{"compound": "Sr2MgReS6", "space_group": "Fm-3m, cubic", "system": "started as Fm-3m", "method": "PBEsol", "formation energy [eV per atom]": -1.04}
{"compound": "L12-ordered AgAu3", "method": "PBEsol", "lowest optical phonon at the zone centre (negative if imaginary) [cm⁻¹]": 89.60}
{"compound": "AlBN2", "space_group": "R3, rhombohedral", "method": "LDA", "remark": "doubtful: it includes the strain energy of another functional's geometry", "formation energy [eV per atom]": -1.20}
{"compound": "Nb2CN", "space_group": "Pmm2, orthorhombic", "system": "-1% biaxial strain in the (100) plane", "method": "PBE", "longest distance from N to its first shell of neighbours [Å]": 2.256, "strain normal to the (100) plane [%]": 0.322}